Simulation summary

| Formula | System | Functional | Remark | Principal ²⁷Al hyperfine value (smallest in size) [MHz] | Principal ²⁷Al hyperfine value (middle in size) [MHz] | Principal ²⁷Al hyperfine value (largest in size) [MHz] |
|---|---|---|---|---|---|---|
| sapphire (Al₂O₃) | Ptᵢ defect, charge -1, spin 1/2, about C1 symmetry, nucleus: Al with 5 O at 1.84 to 1.94 Å, 2.29 Å from the atom with the most spin | HSE | this charge is never the stable one; the isotropic part lacks core polarization | 168 | 169 | 198 |
| wurtzite AlN | Ru_Al defect, charge -2, spin 3/2, about C3v symmetry, nucleus: Al with 4 N at 1.88 to 1.89 Å, 5.23 Å from the atom with the most spin | HSE | the isotropic part lacks core polarization | 1.90 | 1.90 | 2.67 |